First-principles data

orthorhombic LaLuAg2O2 [Imma]; MACE-MPA-0 (machine-learned potential) (remark: doubtful: the cell and its end members may not have kept one structure); mixing energy relative to LaAgO and LuAgO in the P4/nmm structure: 10.34 meV/atom